{"compound": "BH2OC(CF3)(CHC(CF3)(O))/Cu(111)", "method": "rev-vdW-DF2", "remark": "some starts fell apart, so it may be short-lived", "shortest B–Cu bond length between adsorbate and surface [Å]": 2.17, "shortest H–Cu bond length between adsorbate and surface [Å]": 1.74, "shortest C–Cu bond length between adsorbate and surface [Å]": 2.07, "shortest O–Cu bond length between adsorbate and surface [Å]": 2.00, "d_max(B-H) within the adsorbate [Å]": 1.26, "internal B-O bond length of the adsorbate [Å]": 1.40}